Computed values

r2SCAN with HSE06 band edges run on orthorhombic CaZnO2 [Pna21], oxygen self-interstitial (O_{i}) finished: unpaired electrons (charge 0) = 0.00, unpaired electrons (charge -1) = 1, unpaired electrons (charge -2) = 0.00
r2SCAN with HSE06 band edges run on monoclinic HfO2, titanium replacing hafnium (Ti_{Hf}) (remark: further charges may be stable) finished: unpaired electrons (charge 0) = 0.00, unpaired electrons (charge -1) = 1, unpaired electrons (charge -2) = 2
r2SCAN+rVV10 with HSE06 band edges run on Ba2GeAs2 [P21/c], As vacancy, site 4e at 0.24 0.1 0.67 finished: unpaired electrons (charge +1) = 0.00, unpaired electrons (charge 0) = 1, unpaired electrons (charge -1) = 0.00
r2SCAN+rVV10 with HSE06 band edges run on tetragonal Cu2MgSiTe4 [I-42m], antisite silicon on the magnesium sublattice (Si_{Mg}) (remark: further charges may be stable) finished: unpaired electrons (charge +2) = 0.00, unpaired electrons (charge +1) = 1, unpaired electrons (charge 0) = 0.00, unpaired electrons (charge -1) = 1, unpaired electrons (charge -2) = 0.00